{"compound": "Co2PtNi3", "space_group": "P3m1", "method": "PBEsol", "a-axis length [Å]": 2.554, "c-axis length [Å]": 12.17, "ρ [g/cc]": 11.81, "avg. NN distance rNN [Å]": 2.459, "shortest Pt nearest-neighbour distance [Å]": 2.554, "first-shell Pt bond distance (max.) [Å]": 2.639}
{"compound": "Ti4CuAl", "space_group": "P4/mmm", "system": "biaxial ε∥ = +1.5%, (110) plane", "method": "r²SCAN", "lattice strain perpendicular to the (110) planes [%]": -1.649}
{"compound": "CSi5", "space_group": "R32", "method": "PBEsol", "Voigt–Reuss–Hill shear modulus [GPa]": 72.08, "isotropic Young's modulus in the Voigt–Reuss–Hill (VRH) scheme [GPa]": 177.7, "elastic constant C11 [GPa]": 221.5, "elastic constant C12 [GPa]": 69.41, "elastic constant C13 [GPa]": 35.06, "elastic constant C33 [GPa]": 274.7}
{"compound": "ordered Mg0.2Cd0.8S0.4Se0.6", "space_group": "R3m", "method": "PBEsol", "harmonic mean of the directional hole effective masses [m₀]": 0.248}
{"compound": "CsMg4SbAs2", "space_group": "P4/mmm", "method": "mBEEF", "harmonic mean of the directional hole effective masses [m₀]": 1.279}
{"compound": "RhCo3C", "space_group": "Pm-3m", "system": "cell parameters taken from RhCo3N", "method": "SCAN+rVV10", "net magnetization [Bohr magnetons per atom]": 1.28}
{"compound": "ZnAg3", "space_group": "Pm-3m", "method": "r²SCAN", "D(E) averaged from about 0.2 eV below to about 0.2 eV above EF [states/eV per atom]": 0.258, "Fermi velocity averaged over the Fermi surface [10⁵ m/s]": 12.45, "Voigt–Reuss–Hill shear modulus [GPa]": 29.39, "isotropic Young's modulus in the Voigt–Reuss–Hill (VRH) scheme [GPa]": 80.60, "elastic constant C11 [GPa]": 123.6, "elastic constant C12 [GPa]": 94.56}
{"compound": "BaTa7O9", "space_group": "P4/mmm", "method": "BEEF-vdW", "D(E) averaged from about 0.4 eV below to about 0.4 eV above EF [states/eV per atom]": 0.216}
{"compound": "Ac2SeH4", "space_group": "R-3m", "system": "cell parameters taken from Ac2SH4", "method": "HSE06", "elastic constant C33 [GPa]": 138.8, "elastic constant C44 [GPa]": 31.46, "νH": 0.265, "longitudinal wave velocity of the polycrystalline aggregate [km/s]": 4.160, "transverse acoustic velocity vT in polycrystalline form [km/s]": 2.354, "Debye temperature from elastic constants [K]": 306.6}
{"compound": "C2H12F6N6Ti", "space_group": "C2/m", "system": "biaxial ε∥ = +2.4%, (001) plane", "method": "GW (G0W0@r2SCAN)", "computed smallest direct gap [eV]": 7.350}
{"compound": "ScTiPt", "space_group": "P-62m", "method": "BEEF-vdW", "computed energy gap [eV]": 0.00}
{"compound": "UPd5Al2", "space_group": "I4/mmm", "system": "biaxial ε∥ = +2.25%, (110) plane", "method": "HSE06", "remark": "doubtful: the result may have an error that comes from the set-up or the analysis", "maximum local spin moment [μ_B]": 1.916}